DFT results

- baddeleyite (ZrO2), complex formed by a germanium-on-zirconium substitution and a tantalum-on-zirconium substitution (Ge_{Zr}–Ta_{Zr}), charge 0, spin 1/2, about C1 symmetry, nucleus: O with 1 Ta at 2.07 Å and 2 Zr at 2.12 to 2.20 Å, 2.61 Å from the atom with the most spin: HSE06 (remark: this charge is never the stable one) ¹⁷O principal hyperfine coupling constant (smallest in magnitude) -42.3 MHz, ¹⁷O principal hyperfine coupling constant (middle by magnitude) -42.4 MHz, oxygen-17 hyperfine interaction tensor eigenvalue farthest from zero -64.4 MHz, core-polarization contribution to the ¹⁷O isotropic hyperfine coupling constant 5.37 MHz